DFT results

[rev-vdW-DF2] PbO, sheet, +2% uniaxial strain along a shortest lattice vector: IP = 4.78 eV
[HSE06@PBE] ordered ZrS₁.₅Se₀.₅, 2D sheet, lattice fixed to that of Sn₂S₃Se: IP = 6.57 eV
[DFT (LDA)] ordered WS₁.₅Se₀.₅, 2D sheet (remark: doubtful): IP = 5.58 eV
[HSEsol] ordered W₀.₂₅Mo₀.₇₅O₃, 2D sheet, +2% in-plane uniaxial strain perpendicular to the shortest lattice vector, other dimensions fixed (remark: doubtful): IP = 9.07 eV
[DFT-PBEsol] gallium selenide (GaSe), 2D sheet: IP = 5.86 eV
[DFT-PBEsol] Sb₂SeTe₂, 2D sheet, uniaxial Δa/a0 = +3% at fixed transverse dimensions, with a the shortest lattice vector: IP = 4.99 eV
[PW91] Bi3SbTe6, sheet: IP = 5.22 eV
[DFT-PBE] W₂MoS₃Se₃, 2D sheet, in-plane εxx = εyy = +1% (remark: doubtful): IP = 5.37 eV